First-principles data

Formula  Symmetry  System  Functional  Surface energy [J/m²]
eta2-CuAl  -  (3 1 -3) facet, top layer Al, then CuAl  DFT-r2SCAN  1.4
Ti-In compound Ti2In5  P4/mbm  (1 1 0) facet, top layer 2 In (out of TiIn2), then Ti (out of TiIn2) and 2 In  DFT-r2SCAN  1.1
Y-Cu compound YCu2  Imma  (0 0 1) facet, top layer 2 Cu, then Y  DFT-r2SCAN  1.4
lanthanum silicide LaSi  Cmcm  (1 0 0) facet, top layer LaSi, then LaSi  DFT-r2SCAN  1.3